Calculated properties

At the RPBE level, a single Ru adatom on Ru(0001) with In in a quarter of its top layer (remark: the same calculation in r2SCAN+rVV10 missed its lab check on metal adatoms; the added element's arrangement is assumed) shows an adatom binding energy relative to the free atom (negative = bound) of -4.724 eV.